DFT results

Q: What does BEEF-vdW on rev-vdW-DF2 geometries give for an ordered monolayer of C6H6O (R-OH → RO* + H*, R = phenyl, H* on a surface anion) on clean rutile TiO₂(110) (5.23 × 10¹⁴ molecules/cm², 2 per cell) (remark: this kind of calculation missed its lab check; sensitive to the slab's thickness; such changes were mostly too negative; not every molecule is bonded to the surface; protons moved, so the layer isn't quite the equation's product)?
A: The work function shift relative to the uncoated surface, from the vacuum potential step in the absence of band bending is -1.29 eV.

Q: What does r2SCAN+rVV10 on rev-vdW-DF2 geometries give for an ordered monolayer of the amine C6H7N (R-NH2 → RNH2*, R = phenyl) on bare tetragonal SrTiO3(001), TiO2-ended (3.3 × 10¹⁴ molecules/cm², 1 per cell) (remark: this kind of calculation missed its lab check; such changes were mostly too negative)?
A: The work function shift relative to the uncoated surface, from the vacuum potential step in the absence of band bending is -1.46 eV.